Calculated properties

PET-OMat-S (machine-learned potential) run on ZnSrSeTe (space group R3m, No. 160) finished: lowest optical-branch frequency at the BZ center (negative for an imaginary mode) = 16.81 cm-1
DFT (PBEsol) run on ordered In0.5Ga0.25Al0.25N (space group P2_1, No. 4), +3% [100]/[010] shear strain finished: lowest optical-branch frequency at the BZ center (negative for an imaginary mode) = 97.57 cm-1
DFT (PBEsol) run on Ga3SbN4 (space group P-43m, No. 215) finished: lowest optical-branch frequency at the BZ center (negative for an imaginary mode) = 105.5 cm-1
DFT (r2SCAN) run on chalcopyrite SnZnAs2, pressure: 6 GPa finished: lowest optical-branch frequency at the BZ center (negative for an imaginary mode) = 56.69 cm-1
rev-vdW-DF2 run on 1T-SnSe2, -2% axial strain in the [1-100] direction finished: lowest optical-branch frequency at the BZ center (negative for an imaginary mode) = 118.6 cm-1
MACE-MPA-0+D3(BJ) (machine-learned potential) run on In3GaP4 (space group P-4m2), +1.6% biaxial strain in the (001) plane, other dimensions held finished: lowest optical-branch frequency at the BZ center (negative for an imaginary mode) = 64.00 cm-1
PET-OMat-S (machine-learned potential) run on SrCd3Se4 (space group Pm-3m) finished: lowest optical-branch frequency at the BZ center (negative for an imaginary mode) = 28.23 cm-1
DFT (PBEsol) run on BeF2 (space group P6_222, No. 180) finished: lowest optical-branch frequency at the BZ center (negative for an imaginary mode) = -45.92 cm-1, ⟨ε∞⟩ = 1.758, direction-averaged n(0) = 1.326, birefringence Δn (ne − no) = 0.002; vs lab value: BeF2 (amorphous): refractive index 1.275 (visible light, printed wavelength doubtful)